Computed values

compound & symmetry & case & functional & remark & net spin moment [μB per atom] & experiment \\
\hline
Co4PtNi & P6/mmm & at 3 GPa & r2SCAN+rVV10 & - & 1.51 & - \\
EuMn2P2 & P-3m1 & on the lattice of EuMn2As2 & r²SCAN & - & 3.30 & - \\
Co2NiAl & P4/mmm & -3% uniaxial strain along [110] & HSE & - & 0.84 & - \\
Sr2MnO3 & Immm & - & GGA-PBEsol & - & 0.52 & - \\
CuNiCo4 & F-43m & on the lattice of TiNiCo4 & r²SCAN & - & 1.40 & - \\
MnAu2 & I4/mmm & - & r2SCAN+rVV10 & - & 1.40 & saturation moment per atom = 1.16 μB (tetragonal, in a saturating field, field-induced ferromagnetic state, extrapolated to infinite field and 0 K, magnetization) \\
MnIrGa & I4mm & - & DFT-LDA & not the ground state & 0.40 & - \\
ordered MnCdS0.5Se1.5 & R3m & - & optB88-vdW & not the ground state & 1.23 & - \\